First-principles data

At the r²SCAN+rVV10 with HSE06 band edges level, Ru(0001) bonded to zircon-structured ZrSiO4(101) shows an electron barrier of 2.97 eV.

At the r²SCAN+rVV10 with HSE06 band edges level, ML MoSi2N4 in contact with Ti(11-20) (remark: this method failed a lab check: a barrier's change between two contacts, against spectra) shows an electron barrier of -0.055 eV and a hole barrier of 2.432 eV.